Simulation summary

compound; symmetry; theory; calculated electronic band gap [eV]
Mg2ZnN2; I4/mmm; HSE; 1.3
SrRuF6; P-1; HSE; 2.6
rhombohedral indium gallium oxide (InGaO2); R32, rhombohedral; r2SCAN+rVV10; 1.0
orthorhombic CaGaO4B; Ccc2, orthorhombic; HSE; 5.8